DFT results

With GGA-PBEsol, we obtain for a rutile cell of 8 TiO₂ formula units in which tin replaces 7 of the titanium atoms (one special quasirandom structure, stress-free) (remark: not checked against measurements) a total energy minus that of 0.125 rutile TiO₂ and 0.875 rutile SnO₂ combined of 41.2 meV per formula unit.